Simulation summary

[rMS-RPBEl] MgBi2O6 in P42/mnm, -1% biaxial strain in the (001) plane: R at 589 nm = 21.09 %, index of refraction at 589 nm = 2.585, imaginary part of the refractive index at 589 nm = 0.502, index of refraction at 193 nm = 1.881, imaginary part of the refractive index at 193 nm = 0.650